Calculated properties

Ni(iPr-amd)2(ads) → Ni(CH3CH(CH2)NC(CH3)NCH(CH3)CH3)(iPr-amd)(ads) + H(ads) on CH3CH(CH2)CH3-precovered (1.8 per nm²) Al/Ni-terminated NiAl(110) (1.64 nm² cell, iPr-amd: N,N'-diisopropylacetamidinate) was studied in r²SCAN+rVV10//rev-vdW-DF2 (remark: the same calculation in rev-vdW-DF2 missed its lab check on clean surfaces' barriers), where its activation energy (Ea) relative to the adsorbed reactant state equals 0.96 eV.
Within rev-vdW-DF2, the reaction Hf(N(CH3)2)(NH2)(Cp)* → Hf(N(CH3)2)Cp(NH)* + H* on Hf/N-terminated HfN(100) (remark: this method missed its lab check; the barrier may be too low, as DFT didn't follow the whole path) is found to have an activation energy (Ea) relative to the adsorbed reactant state of 0.85 eV.
Within RPBE//rev-vdW-DF2, the reaction Al(N(CH3)2)(dmap)* → Al(dmap)* + N(CH3)2* on Al/Cu-terminated η2-CuAl(001) (axes b < c < a) (dmap: 1-dimethylamino-2-propoxide) is found to have an activation energy (Ea) relative to the adsorbed reactant state of 0.98 eV.
Within RPBE//rev-vdW-DF2, the dissociation of adsorbed MoCl4 into adsorbed MoCl3 and Cl on H-covered, Si-terminated tetragonal MoSi2(112) (7.3 H nm⁻²) (1.24 nm² cell) (remark: the layer rearranges into a higher form than its reference, and a lower one may exist) is found to have an activation energy (Ea) relative to the adsorbed reactant state of 0.10 eV, a transition-state level on the energy profile, with the gas-phase reactant as zero of -0.27 eV and a ΔETS relative to the clean surface (gas-phase reference for both) of 0.94 eV.
NH2(ads) → NH(ads) + H(ads) over Si-precovered (14.4 per nm²) Ru/Si-terminated RuSi(110) of the CsCl type (0.97 nm² cell) was studied in rev-vdW-DF2 (remark: this method missed its lab check on clean surfaces' barriers; the surface itself rearranges), where its activation energy (Ea) relative to the adsorbed reactant state equals 0.63 eV and its reverse activation energy relative to the separately adsorbed products equals 0.92 eV.
Within rev-vdW-DF2, the H-transfer step from adsorbed CH3C(CH2)OH to the Pt(111) surface, CH3C(CH2)OH* → CH3C(CH)OH* + H* (remark: this method missed its lab check) is found to have an activation energy (Ea) relative to the adsorbed reactant state of 0.67 eV and a transition-state level on the energy profile, with the gas-phase reactant as zero of -0.84 eV.
Within RPBE//rev-vdW-DF2, the surface reaction HCl(ads) → Cl(ads) + H(ads) on Al-terminated Ni2Al3(10-11) is found to have an activation energy (Ea) relative to the adsorbed reactant state of 0.05 eV and a transition-state level on the energy profile, with the gas-phase reactant as zero of 0.04 eV.
Within RPBE//rev-vdW-DF2, SiBr2Cl(ads) → SiBr2(ads) + Cl(ads) on HfSi(210) (Si termination, b < c < a setting) is found to have an activation energy (Ea) relative to the adsorbed reactant state of 0.15 eV.